DFT results

Compound & Symmetry & System & Method & Remark & Result \\
\hline
hafnon (hafnium silicate) & - & complex of a phosphorus substitutional on silicon and an yttrium substitutional on hafnium, charge -1, spin 1/2, about C1 symmetry, nucleus: O with 1 P at 1.68 Å and 2 Hf at 2.08 to 2.19 Å, 1.68 Å from the atom with the most spin & r²SCAN on HSE06 geometries & this charge is never the stable one; in a test radical the isotropic part was over 25% off the all-electron value & isotropic ¹⁷O hyperfine coupling a -147 MHz; axial ¹⁷O hyperfine coupling b (A∥ = a + 2b) -26.7 MHz \\
monoclinic zirconia & P2_1/c, monoclinic & complex of a chlorine substitutional on oxygen and a fluorine substitutional on oxygen, charge +1, spin 1/2, on the O site with 3 Zr at a mean 2.09 Å and the O site with 3 Zr at a mean 2.09 Å, about C1 symmetry, nucleus: O with 4 Zr at 2.17 to 2.26 Å, 2.17 Å from the atom with the most spin & HSE & - & isotropic ¹⁷O hyperfine coupling a -0.39 MHz; axial ¹⁷O hyperfine coupling b (A∥ = a + 2b) -2.98 MHz; quadrupole coupling eQVzz/h of ¹⁷O -1.05 MHz; field-gradient asymmetry η 0.48; net spin on the atom (in its Voronoi cell) 0.037 electrons; net p spin on the atom (in its PAW sphere) 0.004 electrons \\